First-principles data

H transfer from EtCp* to the Ru(10-15) surface to form cyclo[C(CH$_{2}$CH$_{3}$)CCHCHCH]* and H*; harmonic transition-state theory on r²SCAN+rVV10//rev-vdW-DF2 (remark: the same calculation in rev-vdW-DF2 missed its lab check on barriers); log10 of the forward rate constant in s⁻¹ at 200 °C: 10.2; log10 of the forward rate constant in s⁻¹ at 300 °C: 10.7; log10 of the forward rate constant in s⁻¹ at 400 °C: 11.1; log10(k$_{rev}$/s⁻¹) at 300 °C, per site at unit coverages: 5.6